Simulation summary

| Formula | Symmetry | Functional | Remark | Formation energy [eV per atom] | observed |
|---|---|---|---|---|---|
| CdAs2PbO6 | R3 | DFT (r2SCAN) | - | -1.15 | - |
| BeNaAs | P-6m2 | SCAN | - | -0.50 | - |
| Pb4SnSe2Te3 | R3m | DFT-LDA | doubtful: it includes the strain energy of another functional's geometry | -0.39 | - |
| KNaTiWN4 | I-4 | DFT (r2SCAN) | - | -0.95 | - |
| MgGa2HfO6 | R3 | RPA@r2SCAN | - | -2.75 | - |
| RhYLiAs | F-43m | DFT-LDA | - | -0.84 | - |
| Tl2MgS4 | R-3m | rVV10 | - | -0.59 | - |
| Be2RaAsP | Cmcm | hybrid DFT (HSE06) | - | -0.72 | - |
| GaNb | Cmcm | r2SCAN+rVV10 | - | -0.43 | - |
| Cd5S4Te | R3m | DFT (r2SCAN) | - | -0.74 | - |
| zinc selenate | I41/a | SCAN | doubtful: it includes the strain energy of another functional's geometry | -1.00 | ZnSeO4 (phase not stated): formation enthalpy = -664.73 kJ/mol (298.15 K, solution calorimetry) |
| Al2In2PSb3 | Pmm2 | DFT (PBEsol) | - | -0.12 | - |
| phase III nitrate of potash | - | SevenNet-0 (machine-learned potential) | - | -1.06 | KNO3 (Pnma): formation enthalpy = -492.5 kJ/mol (298 K) |
| Ga3Ag2Ca | P6/mmm | optB88-vdW | doubtful: it includes the strain energy of another functional's geometry | -0.23 | - |
| SnCSi | P3m1 | DFT (PBEsol) | - | 0.65 | - |
| RhIrFeGe | F-43m | hybrid DFT (HSE06) | - | -0.41 | - |
| Pb2AgLiBr6 | R3 | MACE-MPA-0 (machine-learned potential) | - | -1.07 | - |
| RuW3 | Immm | hybrid DFT (HSE06) | - | 0.16 | - |
| ZrSc2Mg | P4/mmm | hybrid DFT (HSE06) | - | -0.06 | - |
| Hf3TaCN3 | P4/mmm | hybrid DFT (HSE06) | - | -1.49 | - |
| Ag4CdCaS4 | C2/m | AM05 | - | -0.47 | - |
| WTaGe2Si2 | C2/m | DFT (PBEsol) | - | -0.29 | - |
| SnCd2GeN4 | I-4 | hybrid DFT (HSE06) | - | 0.14 | - |
| Zn2MgSb2 | P-3m1 | hybrid DFT (HSE06) | - | -0.22 | - |